First-principles data

InGa2Al3Sb6 (No. 156), -1% biaxial strain in the (11-20) plane / AM05 / E_strain: 1.969 meV/atom / avg. in-plane stress (+ = tension): -1.041 GPa
In4NP3 (No. 160), +3% biaxial strain in the (0001) plane / GFN1-xTB (tight binding) / E_strain: 15.24 meV/atom / avg. in-plane stress (+ = tension): 3.280 GPa
Hf2Ge (I4/mcm), -0.5% uniaxial strain along [110] / PET-MAD-S 1.6 (machine-learned potential) / E_strain: 0.345 meV/atom / uniaxial normal stress (compression negative): -1.088 GPa
V5Pd (No. 65), -0.75% uniaxial strain along [001] / MEAM (force field) (remark: doubtful: it relaxed to a cell whose proportions differ from the given one's by over 8%) / E_strain: 0.123 meV/atom / uniaxial normal stress (compression negative): -0.385 GPa
Cd4Zn2Se2Te3S (No. 1), -1% biaxial strain in the (100) plane / Stillinger-Weber (force field) / E_strain: 1.978 meV/atom / avg. in-plane stress (+ = tension): -1.127 GPa
Ga4Al3PAs6 (No. 160), -1.5% uniaxial strain along [0001] / SevenNet-0 (machine-learned potential) / E_strain: 1.517 meV/atom / uniaxial normal stress (compression negative): -1.391 GPa
Pb3SnSTe3 (R3m), -2% uniaxial strain along [0001] / r²SCAN+rVV10 / E_strain: 1.671 meV/atom / uniaxial normal stress (compression negative): -0.849 GPa
ordered In0.2Ga0.8P0.2As0.8 (No. 160), +1.5% biaxial strain in the (0001) plane / GFN1-xTB (tight binding) / E_strain: 3.808 meV/atom / avg. in-plane stress (+ = tension): 1.666 GPa
ordered Ba0.5Ca0.5InAlTe4 (No. 89), -2% biaxial strain in the (001) plane / OFR2 / E_strain: 5.415 meV/atom / avg. in-plane stress (+ = tension): -1.159 GPa
MgZn2S2Se (No. 156), +0.5% biaxial strain in the (0001) plane / PET-OMat-S (machine-learned potential) / E_strain: 0.409 meV/atom / avg. in-plane stress (+ = tension): 0.581 GPa
GaAl2As3 (I-4m2), -1.2% biaxial strain in the (110) plane / PET-OMAD-S (machine-learned potential) / E_strain: 2.127 meV/atom / avg. in-plane stress (+ = tension): -1.238 GPa
Mn2CoSn (No. 216), +2.4% uniaxial strain along [111] / MACE-MPA-0 (machine-learned potential) / E_strain: 5.519 meV/atom / uniaxial normal stress (compression negative): 5.172 GPa
ordered Mg0.25Hg0.25Zn0.5S (No. 160), -2.4% biaxial strain in the (0001) plane / r²SCAN+D4 / E_strain: 9.501 meV/atom / avg. in-plane stress (+ = tension): -3.005 GPa
ordered ZnSe0.125Te0.875 (No. 156), -3% biaxial strain in the (10-10) plane, other dimensions held / r²SCAN / E_strain: 20.44 meV/atom / avg. in-plane stress (+ = tension): -4.183 GPa
Rh4Sn3Pb5 (P-43m), +2.4% uniaxial strain along [110] / SevenNet-l3i5 (machine-learned potential) / E_strain: 1.570 meV/atom / uniaxial normal stress (compression negative): 0.892 GPa
Li2BaTiO4 (No. 121), +1.5% uniaxial strain along [001], other dimensions held / rigid-ion Morse (force field) / E_strain: 0.963 meV/atom / uniaxial normal stress (compression negative): 1.504 GPa
InN (indium mononitride), +3% uniaxial strain along [1-100] / PBEsol / E_strain: 6.312 meV/atom / uniaxial normal stress (compression negative): 4.663 GPa
ordered SnS0.4Te0.6 (No. 8), +2% biaxial strain in the (001) plane, other dimensions held / PBEsol / E_strain: 5.908 meV/atom / avg. in-plane stress (+ = tension): 1.619 GPa
tetragonal scheelite bismuth vanadium tetraoxide, +2% biaxial strain in the (001) plane, other dimensions held / MACE-MPA-0 (machine-learned potential) / E_strain: 9.144 meV/atom / avg. in-plane stress (+ = tension): 5.274 GPa
Pb3SnSe3Te (No. 160), -3% biaxial strain in the (0001) plane, other dimensions held / PBEsol / E_strain: 19.37 meV/atom / avg. in-plane stress (+ = tension): -3.809 GPa
LaCO3F (No. 189), +1.2% shear strain between [0001] and [11-20] / PBEsol / E_strain: 0.198 meV/atom / σ_shear: 0.434 GPa
Li2PtH6 (lithium hexahydridoplatinate(IV)) (No. 225), +3.6% biaxial strain in the (001) plane / optB88-vdW / E_strain: 4.542 meV/atom / avg. in-plane stress (+ = tension): 2.298 GPa
YAlF6 (No. 225), +3% biaxial strain in the (001) plane, other dimensions held / PET-OMat-S (machine-learned potential) / E_strain: 20.98 meV/atom / avg. in-plane stress (+ = tension): 6.391 GPa
CsAgSnCl6 (No. 149), +4.5% shear strain between [11-20] and [1-100] / PBEsol / E_strain: 0.897 meV/atom / σ_shear: 0.191 GPa